crystal, case, method, remark, result
amorphous In-Ga-Zn oxide (In:Ga:Zn = 1:3:6), "Zn atom (bonded to 4 O; 4.00 Å from the defect) at interstitial H (charge +1; as a hydroxyl; nearest metals Zn at 2.5 Å, Zn at 2.7 Å, In at 2.7 Å, Zn at 2.7 Å and Ga at 2.8 Å)", HSE06 on r2SCAN geometries, such values missed their lab check; a learned potential made the glass; includes a lasting rearrangement of the glass, ⁶⁷Zn NMR quadrupolar coupling parameter C_Q -18.4 MHz
InGaZnO₄ (amorphous), "Zn atom (neighbours O at 1.95, 1.99, 2.04 and 2.09 Å; nearest metal Ga at 2.78 Å; 2.13 Å from the defect) at an O vacancy (charge +2; the missing O was bonded to 1 Ga and 3 Zn; nearest metals Zn at 2.1 Å, Zn at 2.6 Å, Zn at 2.7 Å, Ga at 2.9 Å and In at 3.5 Å)", LAK on r2SCAN geometries, such values missed their lab check; a learned potential made the glass, ⁶⁷Zn NMR quadrupolar coupling parameter C_Q 22.3 MHz; asymmetry parameter of the nuclear quadrupole interaction 0.32
amorphous In-Zn-O with In:Zn = 1:3, "Zn atom (bonded to 4 O; 3.57 Å from the defect) at an O vacancy holding two H (charge 0; as two H on metals; the missing O was bonded to 1 In and 3 Zn; nearest metals Zn at 2.1 Å, Zn at 2.1 Å, Zn at 2.3 Å, In at 2.3 Å and Zn at 3.2 Å)", HSE06 on r2SCAN geometries, "such values missed their lab check; a learned potential made the glass; the sign means little, as η is near 1", ⁶⁷Zn NMR quadrupolar coupling parameter C_Q -14.7 MHz
amorphous In-Ga-Zn oxide (In:Ga:Zn = 2:1:3), "Zn atom (bonded to 3 O; to 4 O without the defect; 2.66 Å from the defect) at an O vacancy (charge 0; the missing O was bonded to 2 In, 1 Ga and 1 Zn; nearest metals Ga at 1.7 Å, In at 2.1 Å, In at 2.4 Å, Zn at 2.7 Å and Zn at 2.9 Å)", LAK on r2SCAN geometries, such values missed their lab check; a learned potential made the glass; it may ionize in a larger cell, ⁶⁷Zn NMR quadrupolar coupling parameter C_Q 57.1 MHz
amorphous indium gallium zinc oxide with an atomic ratio of In:Ga:Zn = 1:2:1, "Zn atom (bonded to 4 O; to 5 O without the defect; 2.24 Å from the defect) at an O vacancy (charge +2; the missing O was bonded to 2 Ga and 1 Zn; nearest metals Zn at 2.2 Å, Ga at 2.3 Å, Ga at 2.3 Å, Ga at 3.0 Å and Ga at 3.2 Å)", DFT (r2SCAN), such values missed their lab check; a learned potential made the glass, ⁶⁷Zn NMR quadrupolar coupling parameter C_Q 28.0 MHz; asymmetry parameter of the nuclear quadrupole interaction 0.11
amorphous indium gallium zinc oxide with an atomic ratio of In:Ga:Zn = 4:2:3, "Zn atom (bonded to 4 O; 3.19 Å from the defect) at interstitial H (charge -1; as a hydroxyl; nearest metals Zn at 2.3 Å, Zn at 2.5 Å, Zn at 2.7 Å, In at 2.7 Å and In at 2.8 Å)", LAK on r2SCAN geometries, "such values missed their lab check; a learned potential made the glass; it may ionize in a larger cell; metals trap two of the electrons, and in HSE06 such forms are almost never as stable as charge +1", ⁶⁷Zn NMR quadrupolar coupling parameter C_Q 22.5 MHz
amorphous Ga-Zn-O with Ga:Zn = 1:2, "Zn atom (bonded to 4 O; 3.37 Å from the defect) at interstitial H (charge -1; as H on metal; nearest metals Zn at 1.7 Å, Zn at 1.7 Å, Zn at 2.6 Å, Ga at 2.6 Å and Zn at 3.4 Å)", DFT (r2SCAN), such values missed their lab check; a learned potential made the glass; usually not the lowest form at this charge, ⁶⁷Zn NMR quadrupolar coupling parameter C_Q 26.5 MHz; asymmetry parameter of the nuclear quadrupole interaction 0.69
amorphous In-Zn-O with In:Zn = 1:1, "Zn atom (bonded to 4 O at 1.93 to 2.07 Å), defect-free, quenched sample 1", r2SCAN with semicore states, such values missed their lab check; a learned potential made the glass, ⁶⁷Zn NMR quadrupolar coupling parameter C_Q 39.9 MHz
amorphous indium gallium zinc oxide with an atomic ratio of In:Ga:Zn = 5:1:6, "Zn atom (bonded to 3 O; to 4 O without the defect; 3.77 Å from the defect) at interstitial H (charge -1; as a hydroxyl; nearest metals Zn at 2.5 Å, In at 2.6 Å, In at 2.6 Å, Ga at 2.7 Å and Zn at 2.9 Å)", LAK on r2SCAN geometries, "such values missed their lab check; a learned potential made the glass; it may ionize in a larger cell; metals trap two of the electrons, and in HSE06 such forms are almost never as stable as charge +1", ⁶⁷Zn NMR quadrupolar coupling parameter C_Q 51.4 MHz
amorphous Ga-Zn-O with Ga:Zn = 1:5, "Zn atom (neighbours O at 1.98, 2.00 and 2.06 Å; H at 1.67 Å; nearest metal Zn at 2.88 Å; 1.67 Å from the defect) at an O vacancy holding one H (charge -1; as H on metal; the missing O was bonded to 1 Ga and 2 Zn; nearest metals Zn at 1.8 Å, Zn at 2.1 Å, Zn at 2.7 Å, Zn at 2.7 Å and Ga at 2.9 Å)", DFT (r2SCAN), "such values missed their lab check; a learned potential made the glass; metals trap two of the electrons, and in HSE06 such forms are almost never as stable as charge +1", ⁶⁷Zn NMR quadrupolar coupling parameter C_Q 10.8 MHz; asymmetry parameter of the nuclear quadrupole interaction 0.63
amorphous indium gallium zinc oxide with an atomic ratio of In:Ga:Zn = 1:3:2, "Zn atom (bonded to 5 O; to 4 O without the defect; 3.79 Å from the defect) at an O vacancy (charge +2; the missing O was bonded to 1 In, 1 Ga and 1 Zn; nearest metals Zn at 1.7 Å, Ga at 2.0 Å, In at 2.3 Å, Ga at 2.6 Å and Ga at 2.8 Å)", DFT (r2SCAN), such values missed their lab check; a learned potential made the glass, ⁶⁷Zn NMR quadrupolar coupling parameter C_Q 21.6 MHz; asymmetry parameter of the nuclear quadrupole interaction 0.35
amorphous In-Zn-O with In:Zn = 1:5, "Zn atom (bonded to 4 O at 1.92 to 2.13 Å) (the lower in coupling of 2 such), defect-free, quenched sample 2", r2SCAN with semicore states, such values missed their lab check; a learned potential made the glass, ⁶⁷Zn NMR quadrupolar coupling parameter C_Q -19.9 MHz